[PBEsol on HSE06 geometries] 3C-carborundum, Ag at the Si position (AgSi), 3C polytype, charge 0, spin 3/2, about Td symmetry, nucleus: Si with 4 C at 1.88 to 1.89 Å, 6.18 Å from the atom with the most spin, mean of 12 alike: N↑ − N↓ in the atom's Voronoi cell = 0.005 electrons
[DD-PBE0 on HSE06 geometries] monoclinic hafnium(IV) oxide, complex formed by Nb at the Hf position and a F interstitial defect (Nb(Hf)–F(i)), charge +1, spin 1/2, about C1 symmetry, nucleus: Hf with 7 O at 2.04 to 2.24 Å, 4.23 Å from the atom with the most spin: N↑ − N↓ in the atom's Voronoi cell = 0.005 electrons